Simulation summary

the gas-phase dissociative ionization e⁻ + BH2 → BH⁺ + H + 2 e⁻ by CCSD(T)//ωB97X-D3(BJ) (remark: not checked against measurements) → Eth (thermochemical, 0 K) 13.18 eV
the gas-phase dissociative electron attachment e⁻ + SiH2(OSiMe3) → SiH(OSiMe3) + H⁻ by ωB97M-V//ωB97X-D3(BJ) (remark: not checked against measurements) → Eth (thermochemical, 0 K) 1.52 eV
gas-phase electron-impact dissociative ionization CH₂FCHF + e⁻ → H⁺ + CH₂FCF + 2e⁻, parent molecule: 1,2-difluoroethyl radical by r2SCAN-D4//ωB97X-D3(BJ) (remark: not checked against measurements) → Eth (thermochemical, 0 K) 17.67 eV
gas-phase dissociative ionization e⁻ + SiMe3(nPr) → SiMe2(nPr)⁺ + CH3 + 2 e⁻ by B2GP-PLYP-D3(BJ)//ωB97X-D3(BJ) (remark: not checked against measurements) → Eth (thermochemical, 0 K) 9.85 eV
gas-phase dissociative ionization e⁻ + ZnEt(tBu) → ZnEt⁺ + tBu + 2 e⁻ by PBE0-D3(BJ)//ωB97X-D3(BJ) (remark: not checked against measurements) → Eth (thermochemical, 0 K) 9.28 eV
gas-phase dissociative ionization e⁻ + Ni(MeCp)F → NiF + MeCp⁺ + 2 e⁻ by PBE0-D3(BJ)//ωB97X-D3(BJ) (remark: not checked against measurements; a ground state's spin is unsure) → Eth (thermochemical, 0 K) 11.54 eV
gas-phase dissociative ionization e⁻ + GaMe2(CH2SiMe3) → GaMe2 + CH2SiMe3⁺ (rearranged) + 2 e⁻ by r2SCAN-D4//ωB97X-D3(BJ) (remark: not checked against measurements) → Eth (thermochemical, 0 K) 9.62 eV
gas-phase dissociative electron attachment e⁻ + Mo(MeCp) → Mo + MeCp⁻ by CCSD(T)//ωB97X-D3(BJ) (remark: not checked against measurements) → Eth (thermochemical, 0 K) 0.62 eV
dissociative electron attachment to gas-phase PHBr₂ yielding PBr₂⁻ + H by CCSD(T)//ωB97X-D3(BJ) (remark: not checked against measurements) → Eth (thermochemical, 0 K) 1.19 eV
gas-phase ion-pair formation e⁻ + SnCl3(OSiMe3) → SnCl3⁻ + OSiMe3⁺ (rearranged) + e⁻ by B2GP-PLYP-D3(BJ)//ωB97X-D3(BJ) (remark: not checked against measurements) → Eth (thermochemical, 0 K) 5.76 eV
reaction YBr₂(NH₂)(g) + e⁻ → YBr₂⁻(g) + NH₂(g) by PBE0-D3(BJ)//ωB97X-D3(BJ) (remark: not checked against measurements) → Eth (thermochemical, 0 K) 2.77 eV
dissociative electron attachment to gas-phase SiHClBrI yielding SiClBrI⁻ + H by B2GP-PLYP-D3(BJ)//ωB97X-D3(BJ) (remark: not checked against measurements) → Eth (thermochemical, 0 K) 0.56 eV
gas-phase electron-impact dissociative ionization TaCl₄I + e⁻ → I⁺ + TaCl₄ + 2e⁻ by r2SCAN-D4//ωB97X-D3(BJ) (remark: not checked against measurements; includes a large, rough spin-orbit shift) → Eth (thermochemical, 0 K) 12.66 eV
gas-phase ion-pair formation e⁻ + GaCl3(py) → GaCl2(py)⁺ + Cl⁻ + e⁻, py: pyridine by ωB97M-V//ωB97X-D3(BJ) (remark: not checked against measurements) → Eth (thermochemical, 0 K) 6.94 eV
gas-phase ion-pair formation e⁻ + BH2(SMe) → BH2⁺ + SMe⁻ + e⁻ by PBE0-D3(BJ)//ωB97X-D3(BJ) (remark: not checked against measurements) → Eth (thermochemical, 0 K) 11.45 eV
dissociative attachment process e + InHCl₂ → H⁻ + InCl₂ in the gas phase by r2SCAN-D4//ωB97X-D3(BJ) (remark: not checked against measurements) → Eth (thermochemical, 0 K) 2.05 eV